First-principles data

Crystal  Symmetry  System  Theory  Remark  Initial-state term of ΔEB(Sn 3d) (reference: Sn on the Ge site, defect charge 0) [eV]
diamond-cubic Ge  Fd3̄m  substitutional sulfur complexed with substitutional tin (SGe–SnGe), at the measured lattice, charge +2, atom: Sn with 3 Ge at 2.59 Å and 1 S at 2.65 Å, part of the defect  r²SCAN ΔSCF  such values missed their lab check, which had only other elements; one k-point can split like atoms by about 0.3 eV  1.02